Calculated properties

At the PET-MAD-S 1.6 (machine-learned potential) level, a neutral Li interstitial in Sn4SiGe3 [P3m1] (32-atom cell, from the pure elements) shows a formation enthalpy of -0.53 eV.

At the EAM (force field) level, the (11-20) surface of CoCu [R-3m] (3.7 Å film) shows a surface formation energy of 2.03 J/m².